Calculated properties

formula & case & method & remark & stable charge state at the VBM of amorphous InGa3Zn2O8 [e] & q(EF = E_CBM), a-InGa3Zn2O8 [e] \\
\hline
near-interface oxygen vacancy in a-Al2O3/a-InGa3Zn2O8 & d = 5.0 Å from interface 1 into a-InGa3Zn2O8, first shell 2 Ga / 2 Zn & HISS & one site in one model; shallow levels aren't counted; includes a wider rearrangement of the stack; a lower structure may be missing & 2 & 0.00 \\
oxygen vacancy with incorporated nitrogen near the interface between amorphous HfO2 and the amorphous InGa3Zn2O8 beneath it & distance from interface 1 into the amorphous InGa3Zn2O8: 0.7 Å & HSE06 hybrid DFT & one site in one model; shallow levels aren't counted; includes a wider rearrangement of the stack & 4 & -1 \\